Computed values

| Crystal | Space group | Case | Method | Result |
|---|---|---|---|---|
| MoWO5 | I4mm | - | PBE | E_f -1.89 eV per atom |
| SnSiC2 | P3m1 | P3m1 ordering, 12% unlike pairs | HSE06@PBE | calculated VBM–CBM gap 1.80 eV |